Calculated properties

Q: What does r2SCAN+rVV10 give for AuGe3Te4 (Amm2, #38)?
A: The L* value is 88, the CIE 1976 a* coordinate is 0.00, the CIELAB b* (+ yellow, − blue) is -2 and the C* (CIELAB color) is 2.

Task: estimate the r2SCAN+rVV10 result for PaHICl (R3m, #160).
Answer: L* value 39, CIE 1976 a* coordinate -2, CIELAB b* (+ yellow, − blue) -9 and C* (CIELAB color) 9

Q: What does r2SCAN meta-GGA give for TiMnFeGe (F-43m, #216)?
A: The L* value is 78, the CIE 1976 a* coordinate is 1, the CIELAB b* (+ yellow, − blue) is 5 and the C* (CIELAB color) is 5.

Q: What does r2SCAN meta-GGA give for YNi2Al2 (I4/mmm)?
A: The L* value is 81, the CIE 1976 a* coordinate is -1, the CIELAB b* (+ yellow, − blue) is 13 and the C* (CIELAB color) is 13.

Q: What does r2SCAN meta-GGA give for YMg11Cu (C2/m)?
A: The L* value is 90, the CIE 1976 a* coordinate is 0.00, the CIELAB b* (+ yellow, − blue) is -1 and the C* (CIELAB color) is 1.

Q: What does r2SCAN meta-GGA give for Nb2V3B6 (Cmmm, #65)?
A: The L* value is 77, the CIE 1976 a* coordinate is 1, the CIELAB b* (+ yellow, − blue) is 3 and the C* (CIELAB color) is 3.

Task: estimate the r2SCAN meta-GGA result for GaZr4N2S (P-6m2).
Answer: L* value 78, CIE 1976 a* coordinate 0.00, CIELAB b* (+ yellow, − blue) 2 and C* (CIELAB color) 2

Task: estimate the r2SCAN meta-GGA result for MnAgAu2 (Fm-3m).
Answer: L* value 85, CIE 1976 a* coordinate 1, CIELAB b* (+ yellow, − blue) 9 and C* (CIELAB color) 9